Simulation summary

- orthorhombic LaIrSi₂ (Cmcm): r2SCAN+rVV10+SOC D(E) averaged from about 0.2 eV below to about 0.2 eV above E_F 0.491 states/eV per atom
- Ti2Ta2AgCu5 (P4mm): DFT-r2SCAN D(E) averaged from about 0.2 eV below to about 0.2 eV above E_F 0.593 states/eV per atom, near-E_F spin polarization 5.35 %, highest spin magnetic moment among all atomic sites 0.356 μB
- cubic CrFe₂Pd (Fm-3m): vdW-DF-C09 (remark: not the ground state; doubtful) D(E) averaged from about 0.2 eV below to about 0.2 eV above E_F 1.962 states/eV per atom, average electron speed at the Fermi level 1.709 10⁵ m/s, near-E_F spin polarization -29.45 %, highest spin magnetic moment among all atomic sites 2.288 μB
- monoclinic La₃B₂C₂As₂ (C2/m): AM05 D(E) averaged from about 0.2 eV below to about 0.2 eV above E_F 0.290 states/eV per atom
- hexagonal Fe₆GaGe (P-6m2), ε_biax = -3% in the (0001) plane: SCAN D(E) averaged from about 0.2 eV below to about 0.2 eV above E_F 0.550 states/eV per atom, near-E_F spin polarization -33.56 %, highest spin magnetic moment among all atomic sites 2.469 μB
- monoclinic Y₂Cr₂C₃ (C2/m): HSEsol D(E) averaged from about 0.2 eV below to about 0.2 eV above E_F 0.433 states/eV per atom
- tetragonal Rh₄CuAl₅ (P4/mmm), ε_biax = -1.2% in the (001) plane: LAK (remark: doubtful) D(E) averaged from about 0.2 eV below to about 0.2 eV above E_F 0.212 states/eV per atom
- rhombohedral Ta₂W₃ (R-3m), -3% uniaxial deformation along [0001]: r2SCAN-L D(E) averaged from about 0.2 eV below to about 0.2 eV above E_F 0.543 states/eV per atom, energy difference ΔE with respect to the unstrained lattice 13.72 meV/atom, uniaxial stress (tension positive) -9.566 GPa
- monoclinic Mn₃Co₂ (C2/c): DFT (LDA) D(E) averaged from about 0.2 eV below to about 0.2 eV above E_F 1.364 states/eV per atom
- tetragonal TiCo₄Ir₃ (I4/mmm), at 9 GPa: DFT-PBEsol (remark: doubtful: it relaxed to a cell whose proportions differ from the given one's by over 8%) D(E) averaged from about 0.2 eV below to about 0.2 eV above E_F 1.713 states/eV per atom, near-E_F spin polarization -40.57 %, highest spin magnetic moment among all atomic sites 1.226 μB
- orthorhombic ScZr₂Ag₃Al₃ (Amm2): vdW-DF-cx D(E) averaged from about 0.2 eV below to about 0.2 eV above E_F 0.563 states/eV per atom
- cubic HfTa₃ (Fm-3m): DFT-HSE06 D(E) averaged from about 0.2 eV below to about 0.2 eV above E_F 1.149 states/eV per atom, average electron speed at the Fermi level 5.500 10⁵ m/s